Computed values

Formula & Case & Method & Total intrinsic atomic orbital charge on the outer waters [e] \\
\hline
aqueous [TaOF3(OH)(H2O)]⁻ & octahedral, singlet & ωB97M-V/SMD//B3LYP-D4 with 12 explicit outer waters & -0.16 \\